Simulation summary

Within PET-MAD-S 1.6 (machine-learned potential), a Ge atom occupying a Si lattice site (site 1 of 2) in Sr3LaSi8 (R32, #155) (site fraction 1/16) is found to have an energy of substitution of -0.1 eV.

CdHg2Zn5S8 (Pm) was studied in LDA, where its average distance between Hg and its 4 nearest neighbours equals 2.495 Å and its average distance between Cd and its 4 nearest neighbours equals 2.475 Å.

Within PET-OMat-S (machine-learned potential), a sheet of VMo2ReS8 is found to have an E_form of -0.8 eV atom⁻¹.

Within MACE-MPA-0 (machine-learned potential), Hf2ZrCN2 (I4/mmm, #139) is found to have a lowest optical phonon frequency at Γ (imaginary shown as negative) of 106.1 cm^-1.

Within LDA, the (100) SnSi2CGe2 surface (Imm2, #44) (7.5 Å slab) is found to have an E_surf of 1.3 J m-2.

Within MACE-MPA-0 (machine-learned potential), a S atom occupying an As lattice site (site 2 of 2) in KNaMg2As2 (Pmm2, #25) (1-in-8 doping, with -1.5% equibiaxial strain parallel to (100)) is found to have an energy of substitution of -1.1 eV.

The (10-10) facet of molybdenum monocarbide (MoC) (P6_3/mmc, #194) (10.0 Å slab) was studied in PBEsol, where its vacuum work function equals 4.6 eV. Experimentally, MoC (phase not stated) has a work function of 3.8 eV.

Within r2SCAN, a (11-20) slab of InGaNAs (about 7 Å thick, orientation given in the ordered crystal's axes, with phosphorus in place of the outermost arsenic) is found to have a valence band maximum below the vacuum level of 4.8 eV.

Within r2SCAN, WTeMo2O12 (P4, #75) (remark: doubtful) is found to have an electron effective mass m* of 0.26 m0.

the (11-20) Ge3C surface (P3m1, #156) (5.4 Å slab) was studied in LDA, where its ⟨dNN⟩ equals 2.069 Å, its film thickness (nucleus to nucleus) equals 4.795 Å and its shortest interatomic distance equals 1.493 Å.

Within HSEsol, a Cd atom occupying an In lattice site in In2GaAlO6 (P-6m2, #187) (site fraction 1/6) is found to have a calculated largest gap near EF of 2.851 eV, a calculated occupied-unoccupied gap of 0.000 eV, a total magnetization of the cell of 1 μ_B and a maximum local spin moment of 0.113 μ_B.

Within HSE06@PBE, the (110) facet of lithium aluminum tetrafluoride (LiAlF4) (P-43m, #215) (5.9 Å slab) is found to have a calculated VBM–CBM gap of 9.1 eV.